Sc₂GaF₉ [P3̄m1], uniaxial strain ε = -1.2% along [0001] | BEEF-vdW (remark: doubtful) | harmonic mean of the directional hole effective masses: 3.345 m_e
C₁₂H₁₀As₂Te₂ [P1] | r²SCAN+D3(BJ)-ATM+SOC | harmonic mean of the directional hole effective masses: 0.866 m_e
KLiZnTe₂ [I4̄m2] | DFT (PBEsol) (remark: doubtful) | harmonic mean of the directional hole effective masses: 0.632 m_e
C₁₀H₄F₃NO₂S [P2₁/c], under 8 GPa pressure | HSE06+D3(BJ) (remark: doubtful) | harmonic mean of the directional hole effective masses: 4.171 m_e
Cs₂NiTeO₆ [P3̄m1] | DFT (r2SCAN) (remark: doubtful: two programs disagree under PBEsol) | harmonic mean of the directional hole effective masses: 5.325 m_e
Ba₂PbBi₂ [Cmc2₁] | mTASK | harmonic mean of the directional hole effective masses: 0.324 m_e
Mg₃Cd₂HgTe₆ [Cm], uniaxial strain ε = +3% along [100] | DFT (PBEsol) | harmonic mean of the directional hole effective masses: 0.297 m_e | total energy per atom referenced to zero strain: 3.273 meV/atom | uniaxial stress (tension positive): 1.071 GPa
LiAgHgSiTe₄ [Pc] | DFT (PBEsol) | harmonic mean of the directional hole effective masses: 0.277 m_e
orthorhombic BaCu₂Se₂ | DFT (PBEsol) | harmonic mean of the directional hole effective masses: 0.295 m_e | median energy of optical transitions: 3.639 eV
rhombohedral sulfur [R3̄], under 1 GPa pressure | r²SCAN+D3(BJ) | harmonic mean of the directional hole effective masses: 2.124 m_e
GaSc₇N₈ [R3̄m] | DFT (r2SCAN) | harmonic mean of the directional hole effective masses: 0.555 m_e
C₂H₁₀BN [P2₁/c] | PBEsol+D3(BJ) (remark: doubtful) | harmonic mean of the directional hole effective masses: 2.769 m_e
NiTa₂Br₁₂ [P1̄] | r²SCAN+rVV10 | harmonic mean of the directional hole effective masses: 0.799 m_e | largest on-site spin moment: 1.532 μB
CsSnI2Br perovskite [P4/mmm] | optB86b-vdW | harmonic mean of the directional hole effective masses: 0.045 m_e
C10O10Tc2 [C2/c] | rVV10 (remark: doubtful) | harmonic mean of the directional hole effective masses: 4.661 m_e
rutile SnO2 [P42/mnm], +3% biaxial strain in the (100) plane, other dimensions held | DFT (r2SCAN) (remark: doubtful: two programs disagree under PBEsol) | harmonic mean of the directional hole effective masses: 1.560 m_e | total energy per atom referenced to zero strain: 31.48 meV/atom